DFT results

When Mn3As (space group I4/mmm, tetragonal) is calculated with r²SCAN, the density of electronic states at εF is 0.53 per eV per atom.

We ran r²SCAN on Cr3Pd2 (space group C2/m, monoclinic) and found that its density of electronic states at εF is 0.60 per eV per atom.

We ran r²SCAN+U on Mn3In2O8 (space group P-1, triclinic) and found that its density of electronic states at εF is 0.21 per eV per atom.

We ran r²SCAN on SrCa2Cu (space group P4/mmm, tetragonal) and found that its density of electronic states at εF is 0.49 per eV per atom.